Computed values

When a neutral zirconium vacancy (Vac_Zr) in ZrVMn4 (F-43m) (supercell size: 24 atoms, reference: pure elements) is calculated with PBEsol, the formation energy E_f is 3.61 eV.
We ran HSE06 on a neutral oxygen vacancy (V_O) (site 2 of 8) in Mg2Cd3Zn3O8 (Pm) (supercell size: 32 atoms, reference: pure elements) and found that its formation energy E_f is 3.41 eV.
We ran HSE06 on a neutral Co-on-Pd antisite in Sc3Co2Pd (P4/mmm) (24-atom cell, from the pure elements) (remark: doubtful: it includes the strain energy of another functional's geometry) and found that its formation energy E_f is 1.29 eV.
We ran vdW-DF-C09 on a neutral yttrium vacancy (V_Y) in Y2NiAl4Si2 (I4/mmm) (supercell size: 36 atoms, reference: pure elements) (remark: doubtful: it includes the strain energy of another functional's geometry) and found that its formation energy E_f is 3.34 eV.
We ran HSE06 on a neutral oxygen vacancy (V_O) (next to 2 Fe) in Sr3Fe2GaO9 (P-3m1) (supercell size: 45 atoms, reference: pure elements) (remark: doubtful: it includes the strain energy of another functional's geometry) and found that its formation energy E_f is -0.89 eV.
When neutral antisite chromium on the aluminum sublattice (Cr_Al) in Cr6AlP (Pm-3) (supercell size: 32 atoms, reference: pure elements) is calculated with PBEsol, the formation energy E_f is 1.15 eV.
When a neutral zirconium vacancy (V_Zr) (site 1 of 5) in Hf2Zr5C3N4 (Cm) (supercell size: 42 atoms, reference: pure elements) is calculated with HSE06 (remark: doubtful: it includes the strain energy of another functional's geometry), the formation energy E_f is 8.43 eV.
We ran AM05 on a neutral bismuth vacancy (V_Bi) (site 1 of 2) in MnBi2GeS6 (R3) (supercell size: 30 atoms, reference: pure elements) (remark: not the ground state; doubtful: it includes the strain energy of another functional's geometry) and found that its formation energy E_f is 2.21 eV.
We ran PBEsol on a neutral gallium interstitial (Ga_i) in Ga3Al2N2P3 (I-4m2) (supercell size: 50 atoms, reference: pure elements) and found that its formation energy E_f is 1.67 eV.
We ran r2SCAN+rVV10 on a neutral Co-on-Ir antisite (next to 2 Co and 10 Ir) in Ir3Co (Pmmm) (32-atom cell, Ir-rich) (remark: doubtful: it includes the strain energy of another functional's geometry) and found that its formation energy E_f is 0.15 eV.
When a neutral Si vacancy in CaIr2Si (I41/amd) (32-atom cell, from the pure elements) is calculated with PBEsol, the formation energy E_f is 4.11 eV.
We ran BLYP+D3 on neutral antisite cadmium on the tin sublattice (Cd_Sn) (site 2 of 2) in MgCd3Sn2O6 (Pm) (supercell size: 24 atoms, reference: pure elements) (remark: doubtful: it includes the strain energy of another functional's geometry) and found that its formation energy E_f is 1.19 eV.
When a neutral niobium vacancy (V_Nb) (site 6 of 6) in TaNb14Ir (Cmmm) (supercell size: 32 atoms, reference: pure elements) is calculated with r2SCAN, the formation energy E_f is 3.14 eV.
We ran rev-vdW-DF2 on a neutral tellurium vacancy (V_Te) (site 2 of 7) in HgZn7SeTe7 (Pm) (supercell size: 32 atoms, reference: pure elements) (remark: doubtful: it includes the strain energy of another functional's geometry) and found that its formation energy E_f is 2.69 eV.
We ran rVV10 on a neutral sulfur vacancy (V_S) (site 2 of 7) in Ta2W2S7Te (P1) (supercell size: 24 atoms, reference: pure elements) (remark: doubtful: it relaxed to a cell whose proportions differ from the given one's by over 8%) and found that its formation energy E_f is 3.45 eV.
We ran HSE06 on a neutral aluminum vacancy (V_Al) (site 3 of 4) in InGa2Al5N8 (Pmm2) (supercell size: 32 atoms, reference: pure elements) (remark: doubtful: it includes the strain energy of another functional's geometry) and found that its formation energy E_f is 8.31 eV.
When a neutral arsenic vacancy (V_As) in RbK2Cu3As2 (R-3m) (supercell size: 32 atoms, reference: pure elements) is calculated with r2SCAN, the formation energy E_f is 3.48 eV.
When neutral antisite cadmium on the mercury sublattice (Cd_Hg) in HgCdSTe (R3m) (supercell size: 28 atoms, reference: pure elements) is calculated with r2SCAN, the formation energy E_f is -1.04 eV.
We ran HSE06 on neutral hydrogen at an interstitial site (H_i) in aluminum orthoniobate (C2/c) (supercell size: 24 atoms, reference: pure elements) (remark: doubtful: it includes the strain energy of another functional's geometry) and found that its formation energy E_f is 0.72 eV.
When neutral antisite nickel on the silver sublattice (Ni_Ag) in Ni2AgAl3 (P3m1) (supercell size: 24 atoms, reference: pure elements) is calculated with HSE06 (remark: doubtful: it includes the strain energy of another functional's geometry), the formation energy E_f is -0.15 eV.
We ran r2SCAN on neutral antisite iridium on the rhodium sublattice (Ir_Rh) in Ti2Ir3Rh3 (P-6m2) (supercell size: 24 atoms, reference: pure elements) and found that its formation energy E_f is -0.10 eV.
We ran MACE-MPA-0 (machine-learned potential) on a neutral oxygen vacancy (V_O) (site 2 of 2) in barium bismuth oxide (R3) (supercell size: 30 atoms, reference: pure elements) and found that its formation energy E_f is 1.15 eV.
When a neutral Ni-on-P antisite in SrNi6P2 (P4/mmm) (36-atom cell, from the pure elements) is calculated with r2SCAN, the formation energy E_f is 2.55 eV.
We ran PET-MAD-S 1.6 (machine-learned potential) on a neutral Ga-on-Al antisite (next to 1 As and 3 P) in GaAl3P3As (Amm2) (32-atom cell, from the pure elements) and found that its formation energy E_f is 0.41 eV.
When a neutral Si vacancy (site 3 of 3) in SiSn (P2/m) (24-atom cell, Sn-rich) is calculated with HSE06 (remark: doubtful: it includes the strain energy of another functional's geometry), the formation energy E_f is 0.90 eV.
When a neutral tellurium vacancy (V_Te) (site 5 of 6) in TaTe3 (P2_1/m) (32-atom supercell, Ta-rich conditions) is calculated with PET-OMat-S+D3(BJ) (machine-learned potential), the formation energy E_f is 1.88 eV.
When a neutral indium vacancy (V_In) in Ti3In (Pm-3n) (32-atom supercell, Ti-rich conditions) is calculated with PBEsol, the formation energy E_f is 2.88 eV.
We ran HSE06 on a neutral arsenic vacancy (V_As) in BaCa2As2O8 (R-3) (supercell size: 26 atoms, reference: pure elements) (remark: doubtful: it includes the strain energy of another functional's geometry) and found that its formation energy E_f is 9.12 eV.
When a neutral tin vacancy (V_Sn) in Hf5AlSn2 (C2/c) (supercell size: 32 atoms, reference: pure elements) is calculated with WC (remark: doubtful: it includes the strain energy of another functional's geometry), the formation energy E_f is 3.70 eV.
When a neutral zirconium vacancy (V_Zr) in Zr2PtNi3Si4 (P-4m2) (supercell size: 40 atoms, reference: pure elements) is calculated with MACE-MPA-0 (machine-learned potential), the formation energy E_f is 3.68 eV.
When a neutral S vacancy (site 2 of 5) in Sn4PtS10 (P-3m1) (45-atom cell, from the pure elements) is calculated with r2SCAN+D3(BJ), the formation energy E_f is 2.00 eV.
When neutral boron at an interstitial site (B_i) in Sc6ZnIn (P4/mmm) (supercell size: 32 atoms, reference: pure elements) is calculated with r2SCAN+SOC (remark: doubtful: it includes the strain energy of another functional's geometry), the formation energy E_f is -0.38 eV.